At the HSE06 level, a (1 0 0)-oriented surface of Ti2TaW2Mo4 (C2/m) (6.4 Å film) shows a density of states within about 0.2 eV of the Fermi energy of 0.564 states/eV per atom.

According to SG4, a (1 0 0)-oriented surface of ZrNi2Al5 (I4/mmm) (8.0 Å film) has a density of states within about 0.2 eV of the Fermi energy of 0.513 states/eV per atom.

At the PBEsol level, the (010) surface of Sr2NiGe2 (C2/m) (4.3 Å film) shows a density of states within about 0.2 eV of the Fermi energy of 0.775 states/eV per atom.

At the LDA level, the (100) surface of Ag7Cu2 (C2/m) (17.3 Å film) shows a density of states within about 0.2 eV of the Fermi energy of 0.295 states/eV per atom.